Computed values

Gd2AgZn (P4/mmm), (110) surface plane, film thickness 10.1 Å by SOGGA -> net magnetic moment μ 3.67 μB/atom